First-principles data

amorphous multicomponent oxide with In, Ga and Zn cations in a mole ratio of 2:3:1, O atom (neighbours Ga at 1.92 Å (which has 5 O), In at 2.10 Å (3 O), In at 2.25 Å (5 O); 2.56 Å from the defect) at an O vacancy (charge +1; the missing O was bonded to 3 In; nearest metals In at 1.7 Å, In at 2.2 Å, In at 2.3 Å, Ga at 3.1 Å and Zn at 3.4 Å)
functional: r²SCAN
remark: a learned potential made the glass; this form is never the stable one in HSE06
net s spin on the atom (in its PAW sphere): 0.008 electrons
net p spin on the atom (in its PAW sphere): 0.094 electrons

free pair of neutral indium and cesium atoms, lowest-energy state found, with respect to the isolated atoms
functional: scalar-relativistic PBE0
remark: not checked against measurements
interaction energy (0.8 Å apart): 760.2 eV
interaction energy (0.9 Å apart): 483.4 eV
interaction energy (1 Å apart): 308.3 eV
interaction energy (1.1 Å apart): 200.4 eV
interaction energy (1.2 Å apart): 133.6 eV
interaction energy (1.3 Å apart): 91.35 eV

zinc-blende GaAs (F-43m), N on As's site next to interstitial H, in its lowest form at each charge
functional: r²SCAN
lowest principal value of the elastic dipole (positive if it expands the crystal) (charge +1, Fermi level at the valence band top): -7.5 eV
middle principal value of the elastic dipole (positive if it expands the crystal) (charge +1, Fermi level at the valence band top): -7.5 eV
highest principal value of the elastic dipole (positive if it expands the crystal) (charge +1, Fermi level at the valence band top): 3.3 eV

the reaction IrO(EtCp)* → IrO* + (EtCp)* on Ir(111)
functional: optB88-vdW//rev-vdW-DF2
remark: this method puts whole depositions too far uphill
reaction energy (each species adsorbed separately): -0.57 eV

alpha-quartz silica, C_{O}-Mg_{Si} complex, charge -1, spin 1/2, about C1 symmetry, nucleus: Si with 4 O at 1.60 to 1.63 Å, 2.9 Å from the atom with the most spin
functional: HSE06
remark: the isotropic part lacks core polarization
principal ²⁹Si hyperfine value (smallest in size): -11.5 MHz
principal ²⁹Si hyperfine value (middle in size): -11.7 MHz
principal ²⁹Si hyperfine value (largest in size): -18.7 MHz

diamond cubic Si (Fd-3m), B on Si's site next to Sn on Si's site, charge -1, atom: Si with 3 Si at 2.34 to 2.35 Å and 1 Sn at 2.56 Å, 2.6 Å from the defect
functional: PBEsol ΔSCF on r2SCAN geometries
remark: such values missed their lab check; one k-point can split like atoms by about 0.3 eV; the frozen core may make Si's shifts 10 to 20% too large
core-level Si 2p binding-energy shift (relative to the perfect crystal): -0.45 eV

a-AlN, one Kr atom, at the bottleneck in one periodic cell, closest contact 2.60 Å between Kr of the gas and N of the glass, opening centred 0.85 Å from the nearest atom of the undisturbed structure
functional: r2SCAN on r2SCAN+rVV10 geometries
remark: not checked against measurements; a learned potential made the glass; bonds of the glass change; the gas only turns or shifts at the saddle; a lower path may be missing
barrier to permeation (highest point of the easiest path through the glass, relative to the free gas): 9.42 eV
barrier to diffusion (highest point of the easiest path through the glass, relative to the lowest site): 4.30 eV

amorphous HfO2 surface with an OH density of 6.7 nm⁻², reaction O-[C3H9Si]* + Hf(OtBu)4 → O-Hf(OtBu)3* + [C3H9Si]OtBu (Hf(OtBu)4 = tetrakis(tert-butoxo)hafnium) at a full inhibitor layer of (dimethylamino)trimethylsilane (bound by SiMe3(NMe2) + H* → SiC3H9* + C2H7N; 2.5 per nm²), less one molecule per cell,, 1.19 nm² supercell, gas pressure 10 Pa
functional: transition-state theory on optB88-vdW//r2SCAN+rVV10
remark: not checked against measurements; an unconfirmed saddle; crowded by its periodic images; one patch of a glass that a learned potential made; with estimated vibrations
log10 of the rate constant of the reaction from the adsorbed state in s⁻¹ (250 °C): -10.0

bare Ru(0001) surface, HfCl4 adsorbed on a full inhibitor layer of bis(dimethylamino)dimethylsilane (bound by SiMe2(NMe2)2 → SiC6H17N2* + ½ H2; 1.9 per nm²), less one molecule per cell,, cell footprint 1.57 nm²
functional: transition-state theory on rev-vdW-DF2//r2SCAN+rVV10
remark: not checked against measurements; with estimated vibrations
Arrhenius activation energy of molecular desorption (250 °C): 2.57 eV
log10 of the rate constant of molecular desorption in s⁻¹ (150 °C): -13.1
log10 of the rate constant of molecular desorption in s⁻¹ (250 °C): -7.2
log10 of the rate constant of molecular desorption in s⁻¹ (350 °C): -3.2

AlN:In (33.3 cat%), layered hexagonal structure with the layers fixed flat, epitaxially strained to the (0001) plane of the wurtzite phase at -3% biaxial strain, single Al32In16N48 SQS
functional: r²SCAN
remark: not checked against measurements
lattice constant a: 3.150 Å
lattice constant c: 5.819 Å

anion-substituted WZ Al0.75Sc0.25N ([As] = 8.33% of anions), cell and ions relaxed to zero stress, single Al36Sc12N44As4 SQS cell
functional: HSE06
remark: the same calculation in r2SCAN+rVV10 missed its lab check
electromechanical coupling kt²: 13.8 %

an isolated pair of neutral Sc and Ag atoms, lowest electronic state found, classical scattering by the repulsive part of the potential, by centre-of-mass energy
functional: scalar-relativistic PBE0
remark: not checked against measurements
momentum-transfer cross section (at 100 eV): 4.04 Å²
momentum-transfer cross section (at 300 eV): 2.48 Å²
momentum-transfer cross section (at 1000 eV): 1.37 Å²
momentum-transfer cross section (at 3000 eV): 0.696 Å²

capture of a free electron by vapor-phase SbBr2(NH2) with dissociation to SbBr2⁻ + NH2
functional: PBE0-D3(BJ)//ωB97X-D3(BJ)
remark: not checked against measurements; a ground state's spin is unsure
thermochemical threshold energy at 0 K: 0.73 eV

non-polar orthorhombic (Pbcn) Hf0.5Zr0.5O2 with Si on 3.12% of the cation sites, stress-free, one quasi-random Zr16Hf15SiO64 cell
functional: HSE06 on r2SCAN+rVV10 geometries
remark: not checked against measurements
highest filled level relative to the polar Pca21 phase's (aligned at the anions): -0.28 eV
lowest empty level relative to the polar Pca21 phase's (aligned at the anions): 0.08 eV

gas-phase reaction Bi(OH) → Bi + OH
functional: ωB97M(2)//PBE0-D3(BJ)
remark: not checked against measurements
bond dissociation enthalpy at 298 K: 266.3 kJ/mol

amorphous In-Ga oxide (In:Ga = 1:1), O atom (bonded to 2 In and 1 Ga; 3.34 Å from the defect) at an O vacancy holding one H (charge +1; as H on metal; the missing O was bonded to 3 In; nearest metals In at 2.0 Å, In at 2.1 Å, In at 2.5 Å, Ga at 3.2 Å and In at 3.5 Å)
functional: LAK on r2SCAN geometries
remark: such values missed their lab check; a learned potential made the glass
quadrupole coupling C_Q of ¹⁷O: 3.28 MHz

HfO2 (Pbcn, SG 60) with cerium at 6.25% of cation sites, lattice-matched to the polar phase's (001) plane under 0% biaxial strain, own minimum-energy orientation, cation disorder from a single Hf30Ce2O64 SQS
functional: r²SCAN
remark: not checked against measurements
computed band gap (counting any defect levels): 2.4 eV

SiCl4 adsorbed on the (10-12) facet of TaSi2 with Si as the terminating layer
functional: rev-vdW-DF2
longest Cl-Si bond length within the adsorbate: 2.04 Å

clean GaAs(110), reaction Sn (adatom) + Ga (top layer) → Sn (top layer) + Ga (adatom) (an adatom's exchange into the top layer), 1.35 nm² cell
functional: transition-state theory on r2SCAN+rVV10
remark: not checked against measurements
log10 of the rate constant of crossing the barrier in s⁻¹ (400 °C): 3.8
log10 of the rate constant of crossing the barrier in s⁻¹ (550 °C): 5.5
log10 of the rate constant of crossing the barrier in s⁻¹ (700 °C): 6.7

gas-phase reaction CoCp(CO)(OH2) → CoCp(CO) + H2O
functional: CCSD(T)//PBE0-D3(BJ)
remark: a ground state's spin is unsure; a large T1 diagnostic
bond dissociation enthalpy at 298 K: 26.4 kJ/mol

Si on Zn's site with added H near the interface of amorphous HfO2 on amorphous InGaZn4O7, 2.3 Å into the amorphous InGaZn4O7 from interface 1
functional: HSE06
remark: one site in one model
net spin moment (charge state +3): 0.00 μB

Si(111)-2×2 with adatoms, otherwise clean, reaction Br* + H* → HBr(g) (recombinative desorption) at an adatom and the nearest rest atom (Si-Br and Ge-H), cell cross-section 1.54 nm² parallel to the surface
functional: r2SCAN+rVV10
remark: the saddle may be that of another motion
zero-point correction to the activation barrier: -0.08 eV

the gas-phase ligand exchange SiH3N(CH3)2 + AlH3 → SiH4 + AlH2(N(CH3)2)
functional: CCSD(T)//ωB97X-D3(BJ)
remark: not checked against measurements
reaction enthalpy at 298 K: -57.3 kJ/mol

gas-phase reaction Ti(N(CH3)2)4 + Si(OH)(NH2)3 → Ti(OSi(NH2)3)(N(CH3)2)3 + HN(CH3)2, second reactant: a molecular model of a silanol on nitride; surface modeled: silicon nitride
functional: transition-state theory with Eckart tunneling on ωB97M-V//ωB97X-D3(BJ)
remark: not checked against measurements; overstated, as the saddle lies below the reactants
log10 of the rate constant in cm³ molecule⁻¹ s⁻¹ (100 °C, high-pressure limit): -14.7
log10 of the rate constant in cm³ molecule⁻¹ s⁻¹ (200 °C, high-pressure limit): -15.2
log10 of the rate constant in cm³ molecule⁻¹ s⁻¹ (300 °C, high-pressure limit): -15.5
log10 of the rate constant in cm³ molecule⁻¹ s⁻¹ (400 °C, high-pressure limit): -15.7

polar Pca2₁ phase of ZrO2 with 3.12 cat.% Mg and compensating vacancies on 1.56% of O sites, (001) film, biaxial strain ε = -2%, one quasi-random cation arrangement in a Zr31MgO63 cell
functional: r2SCAN+rVV10
density: 6.073 g/cm³
effective polar phonon frequency: 318 cm-1

bare TiN(100), reaction [C2H3O2]* + WCl5 → Cl* + [C2H3O2]WCl4* at a full inhibitor layer of acetic acid (bound by AcOH → C2H3O2* + ½ H2; 5.6 per nm²), 1.78 nm² cell
functional: rev-vdW-DF2//r2SCAN+rVV10
remark: not checked against measurements; an unconfirmed saddle
transition-state energy (relative to the separated reactants): -0.14 eV

SiH2 on clean RuAl(110), molecular adsorption, coverage 1.00 nm⁻²
functional: RPBE
remark: the same calculation in r2SCAN+rVV10 missed its lab check; at best metastable, as a reacted form is lower in r2SCAN+rVV10
adsorption energy (negative if bound): -3.49 eV

IGZO (P2/m, no. 10), Al_{Zn}-O_{i} complex, Ga and Zn ordered in rows, charge +1, C1 symmetry, local vibrational mode: the highest of 4, mainly a stretch of O-O
functional: r²SCAN
remark: its lab check passed, but had no case like this
harmonic wavenumber: 952 cm-1
harmonic wavenumber (¹⁸O in place of ¹⁶O at the defect's O): 925 cm-1
harmonic wavenumber (¹⁸O in place of ¹⁶O at an O 1.45 Å from the defect's O): 927 cm-1

amorphous multicomponent oxide with In, Ga and Zn cations in a mole ratio of 1:3:6, O atom (bonded to 1 In, 2 Ga and 1 Zn; 3.65 Å from the defect) at an O vacancy (charge +2; the missing O was bonded to 1 Ga and 3 Zn; nearest metals Zn at 2.1 Å, Zn at 2.4 Å, Ga at 2.5 Å, Ga at 2.9 Å and Zn at 3.2 Å)
functional: r²SCAN
remark: such values missed their lab check; a learned potential made the glass; the structure isn't a minimum in HSE06; includes a lasting rearrangement of the glass
quadrupole coupling C_Q of ¹⁷O: -3.55 MHz
field-gradient asymmetry η: 0.79

Pca2₁ ZrO2 with 6.25% Ce on the cation sites, (001) film, -3% biaxial strain, Zr30Ce2O64 SQS cell, homogeneous polarization switching via the tetragonal phase
functional: r²SCAN
remark: the same calculation in r2SCAN+rVV10 missed its lab check; real films switch at far lower fields
intrinsic coercive field from the path's steepest slope (forward): 9.4 MV/cm
intrinsic coercive field from the path's steepest slope (backward): 9.1 MV/cm

unsupported (001) nanosheet comprising 6 cationic layers of orthorhombic Pca21-HfO2, polar direction c, 1×2 lateral cell, positive face capped with 2 OH⁻ and negative face with 2 H⁺, 1 Ba atoms on the Hf sublattice and 1 vacant O site per 52 Å² cell, dopants confined to the outermost cation layer of the negative-polarity face
functional: r2SCAN on r2SCAN+rVV10 geometries
remark: not checked against measurements
solution energy (taking up rock-salt BaO and giving off monoclinic HfO2): -2.244 eV per Ba

Cl_Co substitution at the Σ11 (113)[1-10] STGB in CaF2-type CoSi2, 2.13 solutes per nm² of boundary
functional: r2SCAN + Landauer transport
remark: this method missed its lab check on pure metals' clean boundaries; the solute changed the boundary's structure
specific resistance added to the clean boundary's: 1.07 fΩ m²
specific resistance: 3.03 fΩ m²
mean electron reflection probability: 70.9 %
Landauer conductance per area: 0.2338 ×10¹⁵ S/m²